Calculated properties

HSE06 gives Zr at the Hf position in polar orthorhombic HfO2 (space group Pca2_1) (charge -1, spin 1/2, about C1 symmetry, nucleus: Hf with 7 O at 2.04 to 2.27 Å, 3.52 Å from the atom with the most spin) (remark: hardly checked against measurements for such a metal; the electron may be partly the host's own; the isotropic part lacks core polarization) a ¹⁷⁷Hf principal hyperfine coupling constant (smallest in magnitude) of 14.8 MHz, a hafnium-177 hyperfine interaction tensor eigenvalue with the middle absolute value of 15.6 MHz and a ¹⁷⁷Hf A-tensor eigenvalue of largest magnitude of 16.4 MHz.